Computed values

Task: estimate the PET-OMat-S (machine-learned potential) result for Ba (Im-3m) (+3% biaxial strain in the (001) plane, other dimensions held).
Answer: E_strain 6.474 meV/atom and average of the two in-plane principal stresses (tension taken as positive) 0.487 GPa